DFT results

1. BNb2Ru6 [#225], (111) facet, 4.5 Å film: DFT-PBEsol vacuum work function 5.07 eV
2. InTi3 [#221], (111) facet, 11.9 Å film: PBEsol+SOC vacuum work function 4.37 eV
3. HfTiMoNi [P4mm], (110) surface, 6.7 Å film: DFT-r2SCAN vacuum work function 4.25 eV
4. NiSi2Zr2 [#12], (010) facet, 3.9 Å film: DFT (LDA) vacuum work function 4.44 eV
5. Heusler AlCu2Sc, (110) facet, 8.7 Å film: DFT-PBEsol vacuum work function 3.93 eV
6. Ba2Bi2In2P [#12], (010) facet, 10.8 Å film: vdW-DF3-opt2 vacuum work function 3.72 eV
7. BaMo3Te3 [#176], (0001) facet, 9.1 Å film: DFT-PBEsol vacuum work function 3.47 eV
8. ScPd6Ga2 [C2/m], (010) surface, 9.0 Å film: r²SCAN+SOC vacuum work function 4.46 eV
9. TaSiP, (100) film, about 8 Å thick (on the ordered crystal's own axes), with V for the outermost Ta: DFT-r2SCAN (remark: doubtful) vacuum work function 4.92 eV
10. CuGa3In [#11], (010) facet, 7.8 Å film: DFT (LDA) vacuum work function 4.34 eV
11. BCoNSc [#129], (100) facet, 4.9 Å film: DFT-r2SCAN vacuum work function 4.06 eV
12. Au3SbSn2, slab model of the (110) surface, about 13 Å thick (on the ordered crystal's own axes), with Ge for the outermost Sn: DFT-HSE06 vacuum work function 4.67 eV
13. F2ORe, neutral fluorine vacancy (site 2 of 2) in a sheet, 32-atom cell: DFT-HSE06 (remark: doubtful) vacuum work function 7.01 eV
14. PTeY2 [#166], (11-20) facet, 4.1 Å film: GAM vacuum work function 2.98 eV
15. STeW [#216], (001) facet, 15.2 Å film: r²SCAN+SOC vacuum work function 4.71 eV
16. Ni2Ag2In5Bi [P3m1], (11-20) surface, 9.0 Å film: DFT-HSE06 vacuum work function 4.02 eV
17. Co2Se2Tl [#139], (101) facet, 3.6 Å film: DFT (LDA) (remark: doubtful) vacuum work function 4.56 eV
18. Ta2BSe2 [R-3m], sheet, 3 layers: DFT-r2SCAN vacuum work function 5.31 eV
19. Mo4Nb3W4, slab model of the (100) surface, about 14 Å thick (on the ordered crystal's own axes), with Co for the outermost W: DFT-HSE06 (remark: doubtful) vacuum work function 4.47 eV
20. RuTaZr [#107], (100) facet, 11.1 Å film: OFR2 vacuum work function 3.86 eV
21. AgLuSn [#186], (10-10) facet, 8.0 Å film: DFT-r2SCAN vacuum work function 4.49 eV
22. CoNi3Ru2 [#156], (11-20) facet, 7.8 Å film: DFT-r2SCAN (remark: doubtful) vacuum work function 4.29 eV
23. Fe3Ir, slab model of the (100) surface, about 8 Å thick ({0001} on the underlying hexagonal axes): DFT-HSE06 (remark: doubtful) vacuum work function 4.82 eV
24. TiPtCuAl [F-43m], (110) surface, 6.5 Å film: DFT-HSE06 vacuum work function 4.45 eV
25. Al6CoGe2 [#189], (10-10) facet, 17.2 Å film: r²SCAN+rVV10 vacuum work function 4.04 eV
26. Ga2RhSr6 [#189], (10-10) facet, 15.3 Å film: DFT-r2SCAN vacuum work function 2.42 eV
27. In5Ir2 [#15], (001) facet, 11.4 Å film: r²SCAN+SOC vacuum work function 4.13 eV
28. AuCa2Ge2 [#12], (010) facet, 6.6 Å film: optB88-vdW vacuum work function 3.89 eV
29. ZrNbCAs [P-3m1], (11-20) surface, 8.4 Å film: DFT-r2SCAN (remark: doubtful: the differences between the cells may be largely numerical noise or rounding) vacuum work function 3.95 eV
30. B4Ti3 [#71], (100) facet, 7.6 Å film: DFT-PBEsol vacuum work function 4.00 eV
31. Al2MoRu3 [#123], (101) facet, 8.5 Å film: DFT (LDA) vacuum work function 4.48 eV
32. HfTe6Ti2 [#162], isolated sheet, 4 layers: rVV10 vacuum work function 5.01 eV